Simulation summary

| formula | symmetry | theory | plasma frequency ωp [eV] | RMS Fermi velocity [×10⁵ m/s] | ρλ [×10⁻¹⁶ Ω m²] | lowest Drude plasma frequency [eV] | maximum plasma energy ħω_p [eV] | ρλ product along the best axis [×10⁻¹⁶ Ω m²] |
|---|---|---|---|---|---|---|---|---|
| Lu4PuN5 | I4/mmm | DFT-r2SCAN | 1.10 | 3.90 | 180 | 0.32 | 1.32 | 126 |
| Mo₂AlC MAX phase | - | DFT-r2SCAN | 5.00 | 5.42 | 11.1 | 3.35 | 5.64 | 8.95 |